DFT results

Within GGA-PBEsol, tetragonal TiZrN2(0 0 1) surface in I4_1/amd, tetragonal (slab thickness = 4.4 Å) is found to have a WF of 2.5 eV.

Within B1WC, Sr2LaFeO6 in Fm-3m (remark: not the ground state) is found to have a net magnetization of 0.3 μ_B/atom.

tetragonal CeTeCl in P4/nmm, tetragonal was studied in r²SCAN, where its net magnetization equals 0.3 μ_B/atom.

A Ge-on-Al substitution (Ge_Al) in MoSi2-type AlAu2 in I4/mmm, tetragonal (1 of 16 replaced) was studied in r2SCAN+SOC, where its ΔE_sub equals 1.7 eV.

An In-on-Ge substitution (In_Ge) (4-fold site) in orthorhombic Zn4AgLa2Ge3 in C222, orthorhombic (1 of 9 replaced) was studied in optB88-vdW (remark: doubtful: it includes the strain energy of another functional's geometry), where its ΔE_sub equals 0.2 eV.

monoclinic Zn3CuPt(0 0 1) surface in C2/c, monoclinic (slab thickness = 4.3 Å) was studied in r²SCAN (remark: doubtful), where its density of electronic states g(E) within roughly 0.2 eV on either side of the Fermi level equals 0.356 states/eV per atom.

Within mBEEF, B1 indium monoarsenide (remark: doubtful) is found to have a density of electronic states g(E) within roughly 0.4 eV on either side of the Fermi level of 0.540 states/eV per atom.

Within SOGGA, the (110) surface of Ti4CO in I41md (4.9 Å film) is found to have a density of electronic states g(E) within roughly 0.2 eV on either side of the Fermi level of 1.337 states/eV per atom.

rhombohedral Ga2ZnRuSc4(10-10) surface in R-3m, rhombohedral (slab thickness = 5.3 Å) was studied in r2SCAN+SOC (remark: doubtful: it includes the strain energy of another functional's geometry), where its specific surface energy equals 1.6 J/m^2.

Within r²SCAN, a neutral Li-on-Nb antisite (Li_Nb) in ferroelectric lithium metaniobate (40-atom cell, chemical potentials of the pure elements) is found to have a defect formation energy of 12.4 eV.

A substitutional Te dopant (Te_P) in a sheet of P (elemental phosphorus) (1 of 48 replaced) was studied in EV93 (remark: doubtful), where its WF equals 4.0 eV.

A sheet of rhombohedral ZrS2 (zirconium disulphide) in R-3m, rhombohedral (N = 3 layers) was studied in N12, where its electron affinity (EA) equals 5.2 eV.